Calculations on trigonal CoCuSnBi (P3m1, trigonal) with BEEF-vdW yield a density of states within about 0.2 eV of the Fermi level of 0.638 states/eV per atom and a mean Fermi velocity of 4.870 10⁵ m/s. Calculations on a (001)-oriented orthorhombic IrIn2O6 surface (Pnnm, orthorhombic) (17.4-Å-thick slab) with optB88-vdW (remark: doubtful: it includes the strain energy of another functional's geometry) yield a surface energy of 1.46 J/m2. Calculations on the point defect S_Se in cubic In3Se4 (P-43m, cubic) (1 out of 16) with optPBE-vdW (remark: doubtful: it includes the strain energy of another functional's geometry) yield a substitution energy of -0.19 eV. Calculations on the point defect V_In[0] in orthorhombic Hf3InN (Cmcm, orthorhombic) (relative to the pure elements, supercell of 30 atoms) with PBEsol yield a formation energy of 2.72 eV.